Simulation summary

We ran r2SCAN on an In atom occupying a Sn lattice site (In_Sn) (site 2 of 2) in Ge1 O8 Sn3 (space group C222) (1 out of 9) and found that its cell length a is 5.570 angstrom, its unit cell dimension b is 9.890 angstrom, its cell parameter along the c axis is 5.589 angstrom, its ⟨dNN⟩ (dopant site, 6-fold coordination) is 2.129 angstrom and its volumetric strain based on volume per atom is 0.680 %.

We ran r2SCAN+rVV10 on a neutral Y vacancy (V_Y) (next to 7 Ga and 1 Zn) in Ga2 Y3 Zn1 (space group P-3m1) (36-atom supercell, referenced to the pure elements) and found that its formation energy E_f is 1.80 eV.

We ran AM05 on a Bi atom occupying a Si lattice site (Bi_Si) in B2 Rh5 Sc2 Si1 (space group P4/mbm) (1 out of 4) and found that its electronic density of states near the Fermi level (within about 0.4 eV) is 0.272 states/eV per atom.

When a (100)-cut slab of Mn2 Pt5 Zn1 (~8 Å thick ({110} of the parent cubic lattice), outermost Mn replaced by Fe) is calculated with BEEF-vdW, the work function is 4.95 eV.

When S3 Sc4 Se3 (space group C2/m) is calculated with r2SCAN+D3(BJ), the directionally averaged hole effective mass (harmonic mean) is 0.869 m0.

When the (100) surface of SrIr2Si2 (space group I4/mmm) (16.4 Å film) is calculated with PBEsol, the electronic density of states near the Fermi level (within about 0.2 eV) is 0.424 states/eV per atom.

We ran LDA on a neutral Pt-on-Te antisite (Pt_Te) (site 1 of 2) in Pt5 Se6 Te4 (space group P-1) (30-site supercell) and found that its electronic density of states near the Fermi level (within about 0.4 eV) is 0.296 states/eV per atom.

We ran N12 on Pt substituting for Ir in MgScIrNi (space group F-43m) (1 in 8) and found that its electronic density of states near the Fermi level (within about 0.4 eV) is 0.459 states/eV per atom.

We ran r2SCAN on the (10-10) surface of Rh2NiZn3 (space group P-3m1) (3.6 Å film) and found that its work function is 4.63 eV.

We ran r2SCAN on a neutral Ni vacancy (V_Ni) (site 4 of 4) in Co3 Ni7 (space group C2/m) (30-site supercell) and found that its electronic density of states near the Fermi level (within about 0.4 eV) is 0.977 states/eV per atom, its spin polarisation of the electronic states near the Fermi level is -70.89 %, its net spin magnetic moment per cell is 31.97 Bohr magnetons and its largest single-site spin moment (m_max) is 2.103 Bohr magnetons.

When Li substituting for Ni in Fe2Co3Pt2Ni (space group C2) (1 in 4) is calculated with HSE06 (remark: doubtful: the cells may be in different spin or electronic states, so their differences needn't come from the stated change), the electronic density of states near the Fermi level (within about 0.4 eV) is 0.356 states/eV per atom, the spin polarisation of the electronic states near the Fermi level is -48.84 %, the net spin magnetic moment per cell is 53.26 Bohr magnetons and the largest single-site spin moment (m_max) is 3.395 Bohr magnetons.

When Ga1 Ge1 Pt2 Y1 (space group P4/nmm) is calculated with HISS, the electronic density of states near the Fermi level (within about 0.2 eV) is 0.412 states/eV per atom.

We ran PBEsol on the (100) surface plane of Pd3 Ta1 (space group Pmmn) (6.8 Å slab) and found that its electronic density of states near the Fermi level (within about 0.2 eV) is 0.467 states/eV per atom.

We ran r2SCAN on a C atom occupying a N lattice site (C_N) (next to 3 Sc and 3 Zr) in N8 Sc5 Zr3 (space group R-3m) (1 out of 16) and found that its electronic density of states near the Fermi level (within about 0.4 eV) is 0.184 states/eV per atom.

We ran PET-OMat-S (machine-learned potential) on Ti5NbCo4 (space group P4/mmm) and found that its lowest zone-center optical phonon frequency (negative if imaginary) is 61.80 cm-1.

We ran r2SCAN+D3(BJ) on a neutral Fe vacancy (V_Fe) (10-fold site) in Fe3 Ge1 Te2 (space group P6₃/mmc) (36-atom supercell, referenced to the pure elements) (remark: doubtful: it includes the strain energy of another functional's geometry) and found that its formation energy E_f is 0.81 eV.

When TiAgZn6 (space group P4/mmm) is calculated with r2SCAN, the electronic density of states near the Fermi level (within about 0.4 eV) is 0.343 states/eV per atom.

When MgRuIn2 (space group Cmcm) is calculated with rev-vdW-DF2 (remark: doubtful: it includes the strain energy of another functional's geometry), the heat of formation is -0.04 eV atom⁻¹.

As measured, undoped ZnS (8H, P63mc) has a band gap of 3.83 eV. We ran HSE06 on a Re atom occupying a Zn lattice site (Re_Zn) (site 2 of 4) in 8H-ZnS (1 out of 24) (remark: doubtful) and found that its calculated widest DOS gap near the Fermi level EF is 1.143 eV.

We ran r2SCAN on the (110) surface plane of Nb1 O4 Ti1 (space group I4₁md) (9.4 Å slab) and found that its average nearest-neighbor distance ⟨dNN⟩ is 1.891 angstrom, its distance between the top and bottom atomic planes of the slab is 9.044 angstrom and its shortest interatomic contact is 1.808 angstrom.

We ran HSE06 on a neutral As vacancy (site 3 of 3) in In6PAs5 (space group R3) (48-atom cell) and found that its calculated widest DOS gap near the Fermi level EF is 1.060 eV and its calculated highest occupied to lowest unoccupied eigenvalue gap is 0.000 eV.

We ran HSE06 on the (110) surface of Sc4PS4 (space group I4/m) (5.8 Å film) and found that its calculated VBM–CBM gap is 0.00 eV.

We ran PBEsol on a neutral Ti vacancy (V_Ti) (site 2 of 2) in Se3 Ti2 (space group P2₁/m) (30-site supercell) and found that its electronic density of states near the Fermi level (within about 0.4 eV) is 0.619 states/eV per atom.

We ran BEEF-vdW on CSiGe2 (space group Pmn21) and found that its mean atomic volume is 16.8 Å³/atom.